Calculated properties

According to PBE, the (100) face of ZrO2 (P42/nmc) (5.4 Å slab) has an ionization potential of 4.93 eV. According to BLYP, a neutral Li-on-Ti antisite in Li2TiSiO5 (P4/nmm) (36-atom cell, from the pure elements) (remark: doubtful: it includes the strain energy of another functional's geometry) has a formation energy of 10.15 eV.